Calculations on Re at the symmetric [11̄00] tilt grain boundary with (112̄1) boundary plane in hcp Ru (Ru substitutional site, 3.2 Å off the boundary plane, 1 solute/0.84 nm²) with DFT-r2SCAN (remark: this method missed its lab check) yield a segregation energy ΔE_seg from a bulk Ru substitutional site (negative if bound) of -0.03 eV.